DFT results

rev-vdW-DF2//r²SCAN+rVV10 gives the reaction Br* + H* → HBr (ligand's removal by adsorbed hydrogen; following HBr → Br* + H*) on bare Ru(0001) surface (1.01 nm² cell) (remark: not checked against measurements) an activation energy of 2.23 eV, a reverse reaction barrier measured from an intermediate of 0.17 eV and a ΔE‡_overall, largest rise from any state to a subsequent one, desorption step included of 2.69 eV.